- SiHI$_3$ surface species on a CoSi$_2$(111) slab with silicon termination: detailed balance with unit sticking on r²SCAN+rVV10//rev-vdW-DF2 (remark: the same calculation in rev-vdW-DF2 missed its lab check on binding energies) log10(k$_{des}$/s⁻¹) at 200 °C 10.9, log10(k$_{des}$/s⁻¹) at 300 °C 12.0, log10(k$_{des}$/s⁻¹) at 400 °C 12.7
- rutile TiO$_2$, As interstitial, under the most favourable growth conditions for the dopant, Δμ_As = 0 eV relative to the elemental phase: r²SCAN with HSE06 band edges + a polaron self-interaction correction (remark: a lower state may be missing; not checked against measurements) ΔE$_f$(q = 0) with the Fermi energy at the VBM 5.40 eV
- O atom adsorbed on Mo(110) at a (CH$_3$)$_3$CN precoverage of 1.7 nm⁻², lateral cell area: 1.75 nm²: rev-vdW-DF2 shortest O-Mo distance (adsorbate O, surface Mo) 2.05 Å
- Si-I, Sn–vacancy pair (Sn$_{Si}$–V$_{Si}$), charge -1, spin 1/2, about C2h symmetry, nucleus: Sn with 6 Si at 2.81 to 2.84 Å, part of the defect, 2.84 Å from the atom with the most spin: HSE06 hybrid DFT (remark: sensitive to the k-mesh; rough, as it's sensitive to the k-mesh; the isotropic part lacks core polarization) isotropic ¹¹⁹Sn hyperfine coupling constant A$_{iso}$ 428 MHz, A$_{dip}$(¹¹⁹Sn) (A∥ = A$_{iso}$ + 2A_dip) -34.0 MHz
- the gas-phase reaction CH2CHCHCHCCH → CH2CCHCHCCH + H: r²SCAN-D4//PBE0-D3(BJ) enthalpy change for the reaction at 298 K 370.8 kJ/mol
- beta-Ga2O3 (space group C2/m), Zr on Ga's site, octahedral Ga site, charge +1, no free-carrier scattering, 1e20 defects/cm³: r²SCAN + T-matrix and Boltzmann transport (remark: this method missed its lab check on dopants that give free carriers; the defect's scattering is probably a little low) mean phonon-defect scattering rate τ⁻¹ at 1.5 THz from the force-constant perturbation V$_K$ alone 0.83 ns⁻¹, mean phonon-defect scattering rate τ⁻¹ at 2 THz from the force-constant perturbation V$_K$ alone 4.3 ns⁻¹, mean phonon-defect scattering rate τ⁻¹ at 3 THz from the force-constant perturbation V$_K$ alone 59 ns⁻¹, mean phonon-defect scattering rate τ⁻¹ at 4 THz from the force-constant perturbation V$_K$ alone 64 ns⁻¹, mean phonon-defect scattering rate τ⁻¹ at 6 THz from the force-constant perturbation V$_K$ alone 39 ns⁻¹
- clean (100) surface of TiN, reaction MoCl5 → MoCl4* + Cl* at a full inhibitor layer of pivalic acid (bound by tBuCOOH → C5H9O2* + ½ H2; 3.9 per nm²), slab cell with a surface area of 1.78 nm²: rev-vdW-DF2//r²SCAN+rVV10 (remark: not checked against measurements; an unconfirmed saddle; the adsorbed precursor is ionized, so this holds only at about one per cell; the reference layer relaxed to a lower form) ΔE‡ (from the adsorbed state) 1.80 eV
- beta-Si3N4 (space group P63/m), C on Si's site next to a vacancy of N, charge 0, spin 1/2, on the N site with 3 Si at a mean 1.73 Å, about Cs symmetry, nucleus: Si with 4 N at 1.72 to 1.78 Å, 2.83 Å from the atom with the most spin, mean of 2 alike: HSE06 hybrid DFT (remark: the isotropic part lacks core polarization) ²⁹Si HFC A$_{xx}$ (principal value of smallest magnitude) -19.7 MHz, ²⁹Si hyperfine parameter A$_2$ (principal values ordered by magnitude) -20.7 MHz, ²⁹Si HF tensor principal value A$_{ii}$ (largest in magnitude) -25.1 MHz
- amorphous In-Ga-Zn-O (In:Ga:Zn = 2:1:2), O atom (bonded to 2 In and 1 Zn; 3.19 Å from the defect) at interstitial H (charge +1; as a hydroxyl; nearest metals Zn at 2.5 Å, Zn at 2.6 Å, In at 2.8 Å, Zn at 2.9 Å and Zn at 3.0 Å): LAK on r²SCAN geometries (remark: such values missed their lab check; a learned potential made the glass) C_Q(¹⁷O) 5.54 MHz
- α-cristobalite SiO2(101) with 2.4 OSiMe3 and 2.4 OH per nm², Br atom (bonded to Hf; accepting an H bond from O; one of 4 alike) of intact adsorbed HfBr4, coverage 0.61 per nm²: r²SCAN ΔSCF on r²SCAN+rVV10 geometries (remark: not checked against measurements; one of several forms of this termination) Br 3d5/2 binding energy minus that of Br bonded to Hf in gaseous HfBr$_4$ -1.87 eV, initial-state Br 3d5/2 chemical shift referenced to Hf-bonded Br in the free HfBr$_4$ molecule -0.98 eV, screening term in ΔE$_B$(Br 3d5/2) relative to Hf-bound Br in HfBr$_4$(g) -0.89 eV
- the gas-phase dissociative ionization e⁻ + Rh(thd)(CO)2 → Rh(thd)(CO)⁺ + CO + 2 e⁻, thd: 2,2,6,6-tetramethyl-3,5-heptanedionato: B2GP-PLYP-D3(BJ)//ωB97X-D3(BJ) (remark: not checked against measurements) thermochemical onset at 0 K 9.96 eV
- amorphous In-Ga-Zn-O (In:Ga:Zn = 2:1:1), metal atom (of those within 4 Å) whose 1s level changes most at interstitial H (charge +1): HSE06 ΔSCF on r²SCAN geometries (remark: not checked against measurements; a learned potential made the glass; some sites include a lasting rearrangement of the glass) site-to-site variation (1σ) in the In 3d core-level shift across the 17 sites where the atom in question is In 0.32 eV
- gas-phase reaction Zn(iPr-fmd)2 → Zn(iPr-fmd) + iPr-fmd, iPr-fmd: N,N'-diisopropylformamidinato: PBE0-D3(BJ) Zn-N bond length to the leaving ligand in the reactant 2.033 Å, total Wiberg-Mayer bond order to the leaving ligand 0.49, Q$_{Bader}$(L), L = leaving ligand, reactant geometry -0.61 e, vertical electronic dissociation energy (unrelaxed fragments) 387 kJ/mol
- RhAl (space group Pm-3m), free-standing 0.45 nm thick (100) film, 3 atomic layers, both faces Al-terminated: RPBE on rescaled r²SCAN geometries (remark: the relaxation wasn't fully converged; functionals differ widely on its moments) largest atomic moment, m$_{max}$ 0.26 μ_B, min. on-site moment μ$_{min}$ (negative if antiparallel to μ$_{max}$) 0.04 μ_B, net total of the atom-resolved magnetic moments (3-atom cell) 0.34 μ_B
- polar orthorhombic (Pca21) ZrO$_2$ with Ti on 6.25% of the cation sites, one Zr$_{30}$Ti$_2$O$_{64}$ quasi-random supercell as a single-domain (111) film, equibiaxial strain of +2%, Voigt axes set with 1 on the long axis and 3 on the polarization vector counted from the fluorite structure: r2SCAN meta-GGA (remark: not checked against measurements) stiffness tensor element c$_{11}$ 205 GPa, stiffness tensor element c$_{22}$ 352 GPa, stiffness tensor element c$_{33}$ 359 GPa, stiffness tensor element c$_{23}$ 109 GPa, stiffness tensor element c$_{13}$ 46 GPa, stiffness tensor element c$_{12}$ 68 GPa
- amorphous In-Ga-Zn-O (In:Ga:Zn = 2:2:1), O atom (bonded to 1 In, 1 Ga and 1 Zn; 3.05 Å from the defect) at interstitial H (charge +1; as a hydroxyl; nearest metals In at 2.6 Å, In at 2.8 Å, In at 2.9 Å, In at 3.0 Å and Ga at 3.1 Å): r2SCAN meta-GGA (remark: such values missed their lab check; a learned potential made the glass; the sign means little, as η is near 1) C_Q(¹⁷O) -4.59 MHz, EFG asymmetry parameter η 0.92
- reaction cyclo[CH(CH(CH3)2)CH2CH2CH(CH3)CH2CH2]* → cyclo[C(CH(CH3)2)CH2CH2CH(CH3)CH2CH2]* + H* on Ru(10-11): harmonic transition-state theory on RPBE//rev-vdW-DF2 (remark: a lower path, on which other bonds change too, may exist) log10 of the backward rate constant in site⁻¹ s⁻¹ at 300 °C and unit coverages 1.0, log10 of the fraction of gas-phase collisions with the surface that lead to reaction at 300 °C -22.0
- free pair of neutral carbon and thallium atoms, Φ = V/V$_C$, with V$_C$ the bare-nucleus Coulomb repulsion, lowest electronic state found: scalar-relativistic r²SCAN (remark: not checked against measurements) screening function χ at an internuclear separation of 0.2 Å 0.219, screening function χ at an internuclear separation of 0.25 Å 0.170, screening function χ at an internuclear separation of 0.3 Å 0.134, screening function χ at an internuclear separation of 0.35 Å 0.106, screening function χ at an internuclear separation of 0.4 Å 0.0846, screening function χ at an internuclear separation of 0.45 Å 0.0688
- Al/Ir-terminated IrAl(110) with H at the transition state for inward diffusion, 5 H adatoms per cell (9.8 per nm²), the least tightly bound one between its lowest-energy adsorbed and absorbed (up to 2.15 Å deep) states, the rest staying on the surface: rev-vdW-DF2 (remark: the saddle leads to a state with another adatom moved) height h of H above the top atoms of the bare surface -0.60 Å, d$_{min}$(H–Ir) 1.76 Å, d$_{min}$(H–Al) 1.91 Å, shortest distance from this hydrogen atom to another hydrogen atom of the layer 3.06 Å, Bader charge on H -0.37 e
- bare W(110), reaction MoOF4 → MoF4* + O* at a full inhibitor layer of butanethiol (bound by BuSH → C4H9* + S* + ½ H2; 2.7 per nm²), 1.48 nm² cell: rev-vdW-DF2//r²SCAN+rVV10 (remark: not checked against measurements; an unconfirmed saddle; the inhibitors move aside, over an unknown barrier) energy of the transition state with respect to the separated reactants -1.77 eV, ΔE‡ (from the adsorbed state) 0.60 eV, transition-state destabilization by the inhibitor (positive if raised), inhibited minus uninhibited surface at their respective best sites 1.81 eV
- A-type La$_2$O$_3$, Zr on the La site, total magnetic moment 0 μB for q = +1 and 1 μB for q = 0, metastable configuration at q = +1: DD-r²SCAN generalized coordinate change ΔQ, charge states +1/0 2.85 amu^½ Å, maximum ionic displacement between the +1 and 0 charge states 0.15 Å
- a-InZnO (In:Zn = 1:2), O atom (bonded to 2 In and 2 Zn; 2.79 Å from the defect) at interstitial H (charge +1; as a hydroxyl; nearest metals Zn at 2.3 Å, In at 2.6 Å, In at 2.8 Å, In at 2.9 Å and Zn at 3.2 Å): LAK on r²SCAN geometries (remark: such values missed their lab check; a learned potential made the glass) C_Q(¹⁷O) 2.45 MHz
- gaseous Mo(O)H, name: hydridooxomolybdenum: ωB97X-D3(BJ) Mo partial atomic charge (Hirshfeld) 0.53 e, O partial atomic charge (Hirshfeld) -0.35 e, H partial atomic charge (Hirshfeld) -0.18 e, Hirshfeld spin population ρ$_{spin}$(Mo) 2.95, Hirshfeld spin population ρ$_{spin}$(O) 0.03, Hirshfeld spin population ρ$_{spin}$(H) 0.02
- gaseous PhCN⁻, doublet, anion of: benzonitrile: ωB97X-D3(BJ) lowest Hirshfeld spin population on one C atom that bears no H 0.06, highest Hirshfeld spin population on one C atom that bears no H 0.20, lowest Hirshfeld spin population among the CH groups 0.02, highest spin population of a single CH unit from Hirshfeld analysis 0.29
- hydrogen interstitial (H_i) in a-In-Ga-Zn-O with In:Ga:Zn = 1:4:1, 1-Ga environment, 5-site mean: HSE06 hybrid DFT (remark: a learned potential made the glass; probably too shallow; leaves out levels buried in the valence band) occupied Kohn–Sham level of H with respect to the conduction-band bottom at charge -1 -2.60 eV
- gaseous HfCp(OMe)2, name: (cyclopentadienyl)dimethoxohafnium: binary-encounter-Bethe (BEB) theory on Hartree-Fock orbitals with an ωB97M-V threshold (remark: not checked against measurements; Hartree-Fock's electronic state may differ from DFT's) total cross section for ionization by electron impact at 50 eV 22.4 Å², total cross section for ionization by electron impact at 70 eV 23.8 Å², total cross section for ionization by electron impact at 100 eV 23.4 Å², total cross section for ionization by electron impact at 200 eV 18.8 Å², total cross section for ionization by electron impact at 500 eV 11.1 Å², total cross section for ionization by electron impact at 1000 eV 6.78 Å²
- fcc Cu(110) slab with one Cl adsorbate atom per surface supercell, 108 Å² surface supercell: r2SCAN meta-GGA average interfacial Cu-Cl bond length (added atoms to substrate) 2.25 Å
- Ir(111) with one fcc-bound O atom per four top-layer Ir atoms (2×2 periodicity), Cl atom (bonded to Si; one of 2 alike) of intact adsorbed SiH2Cl2, areal coverage of 0.98 per square nanometer: r²SCAN ΔSCF on r²SCAN+rVV10 geometries (remark: its lab check passed, but had no case like this; at best metastable, as a reacted form is lower) chlorine 2p3/2 electron binding energy below the Fermi level after calibration against a single experimental peak 199.73 eV
- melt-quenched amorphous InGaZnO$_4$ (quench rate 270 K/ps), O atom (bonded to 1 In and 2 Zn; to 2 In and 1 Zn without the defect; 2.15 Å from the defect) at an O vacancy (charge +2; the missing O was bonded to 2 In and 1 Zn; nearest metals Zn at 2.0 Å, In at 2.5 Å, In at 2.6 Å, Zn at 2.8 Å and Zn at 3.0 Å): r2SCAN meta-GGA (remark: not checked against measurements; a learned potential made the glass; includes a lasting rearrangement of the glass; without the cell's charged background, about 0.2 eV higher per unit of positive charge; with the core hole its sign may differ) O 1s XPS binding energy shift (initial-state approximation) referenced to the mean of all O sites in the defect-free film -0.39 eV, initial-state O 1s core-level shift (CLS) from the same atom's binding energy in the pristine structure -0.26 eV
- Ga dangling bond (backed by three N) with added H near the interface of SiO2 on the polar faces of Al0.25Ga0.75N, 0.5 Å deep in Al$_{0.25}$Ga$_{0.75}$N, measured from interface 1, its cation face (0001) adjoining SiO$_2$: HSE06 hybrid DFT (remark: one site in one model; a lower structure may be missing; the passivant doesn't stay bonded at the defect; the defect moves or rebonds away from this site; this method missed its lab check) Fermi level position above the Al$_{0.25}$Ga$_{0.75}$N VBM where the stable charge state changes between +2 and 0 1.99 eV
- gas-phase reaction AlEt2Cl + NH3 → AlEtCl(NH2) + C2H6: transition-state theory on ωB97M-V//PBE0-D3(BJ) (remark: not checked against measurements; the barrier from the reactants' complex may be much higher) log10(k′/s⁻¹), with k′ the pseudo-first-order rate constant at 100 Pa co-reactant and 200 °C 0.4, log10(k′/s⁻¹), with k′ the pseudo-first-order rate constant at 100 Pa co-reactant and 300 °C 0.7, log10(k′/s⁻¹), with k′ the pseudo-first-order rate constant at 100 Pa co-reactant and 400 °C 1.0
- gas-phase dissociative electron attachment e⁻ + RuCpEt(CO)2 → RuEt(CO)2 + Cp⁻: PBE0-D3(BJ)//ωB97X-D3(BJ) (remark: not checked against measurements) thermochemical onset at 0 K 1.91 eV